Computed values

HSE06 hybrid DFT gives GaGeBi (R-3m, No. 166) a density of states within about 0.2 eV of the Fermi level of 0.094 states/eV per atom. HISS gives MoP2 (C2/m, No. 12) a lowest optical phonon at the zone centre (negative if imaginary) of 198.3 cm⁻¹. DFT (PBEsol) gives ordered LaYP0.5Sb0.5Bi (P2/m, No. 10) (under biaxial strain of -2.4% in the (100) plane) (remark: without LO-TO splitting) a highest zone-center phonon of 240 cm-1. PET-OMAD-S+D3(BJ) (machine-learned potential) predicts that ordered GaAs0.5Sb0.5 (P-4m2, No. 115) (under biaxial strain of +1.5% in the (001) plane) has an energy relative to the unstrained cell of 2.727 meV/atom and a mean in-plane stress, positive in tension of 1.178 GPa. r2SCAN meta-GGA predicts that InTlNa2I4 (P2/m, No. 10) has a density of 4.704 g/cm³, a mean distance to the nearest neighbour of 3.319 Å, a lattice constant a of 8.164 Å, a lattice constant b of 4.715 Å, a lattice constant c of 8.454 Å and a β of the conventional cell of 108.8 °. DFT (PBEsol) gives Sc2YS3 (P-3m1, No. 164) a lattice constant a of 3.712 Å, a lattice constant c of 9.116 Å, a density of 4.199 g/cm³ and a mean distance to the nearest neighbour of 2.605 Å. HSE06 hybrid DFT predicts that In2O3 (P63/mmc, No. 194) (2 GPa) has a change in volume of -1.172 %. PET-MAD-S 1.6 (machine-learned potential) predicts that LuVN2 (P63/mmc) has a formation energy of -1.54 eV/atom. r2SCAN+SOC predicts that Mo2ZrTi2 (R-3m, No. 166) has a formation energy of -0.06 eV/atom. r2SCAN meta-GGA gives InB3P3Sb (P3m1) a formation energy of 0.11 eV/atom. HSE06 hybrid DFT predicts that ordered AlSb0.5As0.5 (P-4m2, No. 115) has a computed band gap of 1.34 eV. PET-OMat-S (machine-learned potential) gives ordered Rb2S0.5Se0.5 (P4/mmm, No. 123) an elastic constant C44 of 5.70 GPa, a Poisson's ratio (Hill average) of 0.296, a longitudinal speed of sound in a polycrystal of 2.820 km/s, a transverse speed of sound in a polycrystal of 1.517 km/s and an elastic Debye temperature of 144.7 K.